Computed values

With PBEsol, we obtain for HfZrSi₂Se₈ in C222 a theoretical min. direct gap of 0.563 eV.